1. ZnMg₃S₃Te (Pm): DFT (r2SCAN) mean distance between the magnesium site and the 4 closest atoms 2.525 angstrom